## Ba2BiBr (R-3m, No. 166)
r²SCAN+rVV10 results
electron density-of-states effective mass: 1.01 m₀
effective electron mass mn* in the direction of lowest mass: 0.38 m₀
maximum directional electron effective mass: 0.43 m₀
energy of the next band above the CBM at the same k-point, relative to the CBM: 2.10 eV
density of states effective mass of holes mdh: 2.99 m₀
hole effective mass in the lightest direction: 1.47 m₀

## CaRh3B2 (P6/mmm, No. 191)
anisotropic Eliashberg theory in PBEsol results
Tc obtained by solving the anisotropic Eliashberg equations: 0.0 K